Simulation summary

orthorhombic Mo<sub>3</sub>Pt<sub>4</sub>Co (Cmm2), on the lattice of Mo3Ru4Co | DFT-r2SCAN | density of states within about 0.2 eV of the Fermi energy: 0.839 states/eV per atom | G<sub>Hill</sub>: 120.4 GPa | Hill-averaged Young's modulus: 324.5 GPa | Poisson's ratio (Voigt–Reuss–Hill average): 0.347 | longitudinal wave velocity of the polycrystalline aggregate: 5.545 km/s | v<sub>t</sub> (polycrystal): 2.681 km/s